DFT results

According to HISS, the AlFeLa2O6 (100) surface (space group I4/m) (slab thickness = 8.1 Å) (remark: not the ground state; doubtful: it includes the strain energy of another functional's geometry) has a surface energy per unit area of 1.23 J/m2.

At the DFT (r2SCAN) level, the (110) surface of thortveitite-type Ca2As2O7 (space group C2/m) (11.1 Å film) (remark: doubtful: the cells may differ in a second way, such as a distortion that only some of them made, so their differences needn't come from the stated change) shows a surface energy per unit area of 0.58 J/m2.

According to DFT (r2SCAN), the RhLaAsF (101) surface (space group P4/nmm) (slab thickness = 3.6 Å) has a surface energy per unit area of 0.91 J/m2.

According to hybrid DFT (HSE06), the (010) surface of Mg2CuNiGe2 (space group Ibam) (6.2 Å film) (remark: doubtful: it includes the strain energy of another functional's geometry) has a surface energy per unit area of 0.88 J/m2.

According to r2SCAN+SOC, the K2RbP (110) surface (space group Fm-3m) (slab thickness = 16.8 Å) has a surface energy per unit area of 0.32 J/m2.

According to SevenNet-0 (machine-learned potential), the (110) surface of NbMnFeAl (space group F-43m) (8.3 Å film) has a surface energy per unit area of 1.94 J/m2.

At the DFT (LDA) level, the B31 nickel monosilicide (001) surface (slab thickness = 8.3 Å) (remark: doubtful: it includes the strain energy of another functional's geometry) shows a surface energy per unit area of 2.27 J/m2.

At the DFT (LDA) level, the Zn2NbMg (110) surface (space group P4/mmm) (slab thickness = 4.1 Å) (remark: doubtful: it includes the strain energy of another functional's geometry) shows a surface energy per unit area of 1.60 J/m2.

At the hybrid DFT (HSE06) level, the SnAg8 (001) surface (space group I4/mmm) (slab thickness = 8.1 Å) (remark: doubtful: it includes the strain energy of another functional's geometry) shows a surface energy per unit area of 0.79 J/m2.

According to SevenNet-0 (machine-learned potential), the AlHf2N (11-20) surface (space group R-3m) (slab thickness = 4.7 Å) has a surface energy per unit area of 1.84 J/m2.

According to DFT (r2SCAN), the (100) surface of Ta2VRu5 (space group Pbam) (13.3 Å film) has a surface energy per unit area of 3.11 J/m2.

At the MACE-MPA-0 (machine-learned potential) level, the AlCo3Sc2 (10-10) surface (space group P63/mmc) (slab thickness = 4.3 Å) shows a surface energy per unit area of 1.74 J/m2.

At the PET-MAD-S 1.6 (machine-learned potential) level, the Zn2Hg2CdSe5 (100) surface (space group Imm2) (slab thickness = 8.3 Å) shows a surface energy per unit area of 0.30 J/m2.

According to hybrid DFT (HSE06), the CoCaSb2 (100) surface (space group P4/nmm) (slab thickness = 8.5 Å) (remark: doubtful: it includes the strain energy of another functional's geometry) has a surface energy per unit area of 0.53 J/m2.

According to AM05, the GaPd2Sc2 (100) surface (space group Immm) (slab thickness = 4.3 Å) (remark: doubtful: it includes the strain energy of another functional's geometry) has a surface energy per unit area of 1.59 J/m2.

According to PET-MAD-S 1.6 (machine-learned potential), the ordered Ba0.75Sr0.25 (100) surface (space group C2/m) (slab thickness = 12.2 Å) has a surface energy per unit area of 0.31 J/m2.

At the HSEsol level, the La4GeSb (001) surface (space group P21/m) (slab thickness = 8.6 Å) (remark: doubtful: it includes the strain energy of another functional's geometry) shows a surface energy per unit area of 0.98 J/m2.

At the hybrid DFT (HSE06) level, the Ir5V (100) surface (space group Cmmm) (slab thickness = 5.7 Å) (remark: doubtful: it includes the strain energy of another functional's geometry) shows a surface energy per unit area of 3.63 J/m2.

According to SevenNet-0 (machine-learned potential), the V2NbC2 (11-20) surface (space group R-3m) (slab thickness = 9.0 Å) has a surface energy per unit area of 2.81 J/m2.

According to DFT (LDA), the NiZrSi2 (001) surface (space group Cmcm) (slab thickness = 3.8 Å) (remark: doubtful: it includes the strain energy of another functional's geometry) has a surface energy per unit area of 1.91 J/m2.

According to DFT-PBEsol, the Co3W (100) surface (space group Pmmn) (slab thickness = 6.1 Å) has a surface energy per unit area of 3.08 J/m2.

At the DFT (r2SCAN) level, the (001) face of ferrous niobate (FeNb2O6) (space group C2/m) (slab thickness = 6.0 Å) shows a surface energy per unit area of 1.04 J/m2.

According to hybrid DFT (HSE06), the B2 RhSm (110) surface (slab thickness = 4.8 Å) (remark: doubtful: it includes the strain energy of another functional's geometry) has a surface energy per unit area of 0.43 J/m2.

At the WC level, the In2Nb5 (100) surface (space group C2/m) (slab thickness = 9.9 Å) (remark: doubtful: it includes the strain energy of another functional's geometry) shows a surface energy per unit area of 2.13 J/m2.